{"compound": "Ruddlesden-Popper Sr2SnO4", "space_group": "I4/mmm", "system": "at 1.5 GPa", "method": "rigid-ion Morse (force field)", "volume [Å³/atom]": 14.8}